Computed values

## Ti₅Si₃ in P6₃/mcm, no. 193, Clᵢ diffusion, along [001], the fastest diffusion direction
PBEsol + harmonic transition-state theory on rescaled r2SCAN geometries and vibrations results
remark: not checked against measurements; one saddle of the network is mostly a move of host atoms, with an assumed prefactor
log₁₀ D (D in m²/s) at 100 °C: -46.0
log₁₀ D (D in m²/s) at 400 °C: -28.4
log₁₀ D (D in m²/s) at 800 °C: -20.2
activation energy for diffusion from the Arrhenius slope at 400 °C: 2.93 eV
base-10 logarithm of the Arrhenius prefactor for diffusion in m²/s at 400 °C: -6.5